Task: estimate the B3LYP-D4/C-PCM with no outer waters result for the aqueous species Sn(C6H5O7)(H2O)⁻ (distorted seesaw, singlet, ligand bound by 1 alcohol O and 2 carboxyl O, protonated at carboxyl O; ligand, in any protonation state: citrate).
Answer: highest harmonic vibrational frequency 3823 1/cm

Task: estimate the B3LYP-D4/C-PCM with no outer waters result for aqueous [Au(SO3)2]³⁻ (linear, singlet, ligand bound by 2 S; ligand, in any protonation state: sulfite).
Answer: highest harmonic vibrational frequency 1017 1/cm

Q: What does B3LYP-D4/C-PCM with no outer waters give for aqueous [CrCl2(H2O)3] (square pyramidal, quintet)?
A: The highest harmonic vibrational frequency is 3836 1/cm.

Task: estimate the B3LYP-D4/C-PCM with no outer waters result for the aqueous species GeF5(H2O)⁻ (octahedral structure, 2S + 1 = 1).
Answer: highest harmonic vibrational frequency 3787 1/cm

Q: What does B3LYP-D4/C-PCM with no outer waters give for [TiF2(OH)2(H2O)2] (solvent: water) (singlet with a distorted octahedral ligand arrangement)?
A: The highest harmonic vibrational frequency is 3831 1/cm.

Task: estimate the B3LYP-D4/C-PCM with no outer waters result for [RuF4(OH)(H2O)]²⁻ in aqueous solution (octahedral, S = 1/2).
Answer: highest harmonic vibrational frequency 3793 1/cm

Q: What does B3LYP-D4/C-PCM with no outer waters give for [Co(NH3)3(H2O)3]3+ (solvent: water) (octahedral structure, 2S + 1 = 1) (remark: a species may have a lower form)?
A: The highest harmonic vibrational frequency is 3779 1/cm.

Q: What does B3LYP-D4/C-PCM with no outer waters give for aqueous [CrO2F2(OH)]⁻ (trigonal bipyramidal, singlet)?
A: The highest harmonic vibrational frequency is 3747 1/cm.

Q: What does B3LYP-D4/C-PCM with no outer waters give for [Pd(OH)4(H2O)2] (solvent: water) (octahedral structure, 2S + 1 = 1)?
A: The highest harmonic vibrational frequency is 3782 1/cm.

Task: estimate the B3LYP-D4/C-PCM with no outer waters result for [Ti(C6H5O7)(OH)(H2O)2] (solvent: water) (distorted octahedral, singlet, ligand bound by 1 alcohol O and 2 carboxyl O, protonated at carboxyl O; ligand, in any protonation state: citrate).
Answer: highest harmonic vibrational frequency 3824 1/cm

Task: estimate the B3LYP-D4/C-PCM with no outer waters result for aqueous [Pt(OH)3(H2O)3]⁺ (octahedral, singlet).
Answer: highest harmonic vibrational frequency 3755 1/cm

Task: estimate the B3LYP-D4/C-PCM with no outer waters result for the aqueous [Ni(C3H4N2)(H2O)5]²⁺ ion (octahedral, triplet, ligand bound by 1 ring N, protonated at ring N; ligand, in any protonation state: imidazole).
Answer: highest harmonic vibrational frequency 3826 1/cm